Calculated properties

crystal & case & functional & contribution of carbon 2p atomic orbitals to the molecular orbital that loses an electron on vertical ionization [%] & root-mean-square orbital radius r_rms of the electron removed by vertical ionization [angstrom] \\
\hline
gaseous InCp3 & name: tris(cyclopentadienyl)indium & ωB97M-V//ωB97X-D3(BJ) & 98 & 2.2 \\